Computed values

| Formula | Case | Functional | Remark | Result |
|---|---|---|---|---|
| aluminum replacing zirconium paired with a vacancy of oxygen at the 180-degree domain wall on (010) in polar orthorhombic (Pca21) ZrO$_{2}$ | with the tetragonal pattern reversed and the polar layers in register, which is locally Pbca, charge +1, defect at (0, 0, 0) and (-0.25, -0.25, 0.25) of the non-polar parent's cell, 3-fold O site, one defect per 54 Å² of wall, wall moving with oxygen crossing the cation plane | HSE06 on r2SCAN+rVV10 geometries | not checked against measurements; uncorrected for its images' field, which can attract the wall | energy barrier for the domain wall to step through the defect in the easier direction 0.456 eV; activation energy for the domain wall to step through the defect (harder direction) 0.476 eV; largest overall uphill energy for the domain wall to get past the defect, easier of the two directions 1.031 eV; highest overall energy barrier for domain-wall motion past the defect in the harder direction 1.075 eV |
| Nb on the Ga site at the 180° domain boundary on the (21$\bar{3}$0) plane in wurtzite GaN | an IDB* with a kink every 2½ cells, whose step moves those kinks, charge +2, one defect per 87 Å² of wall | PBEsol on r2SCAN+rVV10 geometries | not checked against measurements; uncorrected for its images' field, which can attract the wall | energy barrier for the domain wall to step through the defect in the easier direction 0.655 eV; activation energy for the domain wall to step through the defect (harder direction) 0.659 eV; largest overall uphill energy for the domain wall to get past the defect, easier of the two directions 1.295 eV; highest overall energy barrier for domain-wall motion past the defect in the harder direction 1.296 eV |
| 180° domain wall on (100) in ferroelectric orthorhombic Pca2_1 Hf$_{0.5}$Zr$_{0.5}$O$_{2}$ with W substituted for Hf at the wall | with the tetragonal pattern reversed and the polar layers in register, cations ordered in planes that alternate along c, charge +2, defect at (0, 0, 0) of the non-polar parent's cell, one defect per 51 Å² of wall, wall moving with oxygen crossing the cation plane | r2SCAN on r2SCAN+rVV10 geometries | not checked against measurements; uncorrected for its images' field, which can attract the wall | energy barrier for the domain wall to step through the defect in the easier direction 0.218 eV; activation energy for the domain wall to step through the defect (harder direction) 0.305 eV; largest overall uphill energy for the domain wall to get past the defect, easier of the two directions 0.280 eV; highest overall energy barrier for domain-wall motion past the defect in the harder direction 0.305 eV |
| O on the N site at the 180° domain boundary on the (10$\bar{1}$0) plane in wurtzite AlN | the zigzag inversion boundary IDB*, at +4% biaxial strain across the polar axis, charge +1, one defect per 94 Å² of wall, wall moving held flat | PBEsol on r2SCAN+rVV10 geometries | not checked against measurements; uncorrected for its images' field, which can attract the wall | energy barrier for the domain wall to step through the defect in the easier direction 1.634 eV; activation energy for the domain wall to step through the defect (harder direction) 1.770 eV; largest overall uphill energy for the domain wall to get past the defect, easier of the two directions 1.862 eV; highest overall energy barrier for domain-wall motion past the defect in the harder direction 1.867 eV |
| B in place of Al at the 180° domain wall on (21-30) in wurtzite AlN | an IDB* with a kink every 2½ cells, whose step moves those kinks, at -2% biaxial strain across the polar axis, charge 0, one defect per 81 Å² of wall | r2SCAN+rVV10 | not checked against measurements | energy barrier for the domain wall to step through the defect in the easier direction 0.846 eV; activation energy for the domain wall to step through the defect (harder direction) 0.850 eV; largest overall uphill energy for the domain wall to get past the defect, easier of the two directions 1.554 eV; highest overall energy barrier for domain-wall motion past the defect in the harder direction 1.555 eV; intrinsic domain-wall motion barrier (no defect) for the same wall area 1.251 eV |
| substitutional Y on the Hf site at the 90° head-to-tail (011) domain wall of orthorhombic Pca2_1 Hf$_{0.5}$Zr$_{0.5}$O$_{2}$ | a twin that exchanges b and c, by the operation (a,c,b), cations ordered in planes that alternate along a, charge -1, defect at (0, 0, 0) of the non-polar parent's cell, one defect per 75 Å² of wall, wall moving with oxygen staying in its cation tetrahedron | PBEsol on r2SCAN+rVV10 geometries | not checked against measurements; the periodic cell distorts the wall's potential step; uncorrected for its images' field, which can attract the wall | energy barrier for the domain wall to step through the defect in the easier direction 0.004 eV; activation energy for the domain wall to step through the defect (harder direction) 0.189 eV; largest overall uphill energy for the domain wall to get past the defect, easier of the two directions 0.249 eV; highest overall energy barrier for domain-wall motion past the defect in the harder direction 0.307 eV |
| a vacancy of N at the 180° domain wall on (10-10) in wurtzite AlN | the zigzag inversion boundary IDB*, charge +1, one defect per 185 Å² of wall, wall moving held flat | r2SCAN on r2SCAN+rVV10 geometries | not checked against measurements; uncorrected for its images' field, which can attract the wall | energy barrier for the domain wall to step through the defect in the easier direction 5.293 eV; activation energy for the domain wall to step through the defect (harder direction) 5.550 eV; largest overall uphill energy for the domain wall to get past the defect, easier of the two directions 6.239 eV; highest overall energy barrier for domain-wall motion past the defect in the harder direction 6.251 eV |
| 180° domain wall on (110) in ferroelectric orthorhombic Pca2_1 Hf$_{0.5}$Zr$_{0.5}$O$_{2}$ with Al substituted for Hf at the wall | with the tetragonal pattern reversed and the polar layers in register, cations ordered in planes that alternate along c, charge -1, defect at (0, 0, 0) of the non-polar parent's cell, one defect per 74 Å² of wall, wall moving with oxygen crossing the cation plane | HSE06 on r2SCAN+rVV10 geometries | not checked against measurements; depends on the cell's width; uncorrected for its images' field, which can attract the wall | energy barrier for the domain wall to step through the defect in the easier direction 0.326 eV; activation energy for the domain wall to step through the defect (harder direction) 0.502 eV; largest overall uphill energy for the domain wall to get past the defect, easier of the two directions 0.483 eV; highest overall energy barrier for domain-wall motion past the defect in the harder direction 0.502 eV |